compound; symmetry; system; method; remark; workfunction [eV]
tetragonal SnCo2U2(100) slab; P4/mbm, No. 127; 3.6-Å-thick slab; optPBE-vdW; -; 3.1
RhCo4; I4/mmm; (101) surface, 10.1 Å film; DFT-LDA; -; 4.5
In2La3Ge; -; slab cut parallel to the (10-10) plane, ca. 9 Å thick, in the ordered crystal's own setting; MS-PBEl; -; 2.9
orthorhombic MnCr5Ta6(001) slab; Immm, No. 71; 19.4-Å-thick slab; r²SCAN+rVV10; -; 4.9
CoCu3Al6; P3m1; (11-20) surface, 6.1 Å film; HSE06 hybrid DFT; -; 4.6
orthorhombic NiHfGe(010) slab; Pnma, No. 62; 5.7-Å-thick slab; DFT-LDA; -; 4.7
orthorhombic Ge2Te2S(100) slab; Cmc2_1, No. 36; 3.8-Å-thick slab; r2SCAN meta-GGA; doubtful; 5.1
monoclinic Sc3AsTe(100) slab; P2_1/m, No. 11; 12.8-Å-thick slab; HSE06 hybrid DFT; -; 2.7
TaSeTe; P3m1; sheet, 4 layers; HISS; doubtful; 4.9
tetragonal RhIrLaSb2(100) slab; P4/nmm, No. 129; 6.8-Å-thick slab; r2SCAN meta-GGA; -; 4.1
VFeGa; -; (110) film, about 10 Å thick, with Al for the outermost Ga; r2SCAN meta-GGA; doubtful; 4.6
tetragonal Ir2PuSi2(100) slab; P4/nmm, No. 129; 4.1-Å-thick slab; GGA-PBEsol; not the ground state; 4.3
trigonal Ni2LaMgP2(11-20) slab; P-3m1, No. 164; 7.9-Å-thick slab; N12; -; 3.4
rhombohedral InLiSe2(10-10) slab; R-3m, No. 166; 9.0-Å-thick slab; PBEsol+D3; -; 5.3
hexagonal Co5Ir(10-10) slab; P-62m, No. 189; 15.1-Å-thick slab; r2SCAN meta-GGA; -; 4.4
orthorhombic InAg4Au(100) slab; Cmmm, No. 65; 8.2-Å-thick slab; BEEF-vdW; -; 4.5